Simulation summary

Compound & Symmetry & System & Method & Result & observed \\
\hline
Ge$_{2}$SSe & - & freestanding sheet & hybrid DFT (HSE06) & electron affinity 3.06 eV & - \\
CsKF2 & P4/mmm & (110) surface, 5.7 Å film & DFT (r2SCAN) & calculated band gap 5.09 eV & - \\
rhombohedral zinc tin trioxide & R32, rhombohedral & - & DFT (r2SCAN) & calculated widest gap near the Fermi level 1.829 eV; calculated gap between filled and empty levels 1.829 eV & ZnSnO3 (phase not stated): band gap 3.5 eV (1e+20 carriers per cm³) \\
trigonal Be$_{2}$CaAs$_{2}$ & P$\bar{3}$m1, trigonal & - & GLLB-SC & calculated band gap 1.44 eV & - \\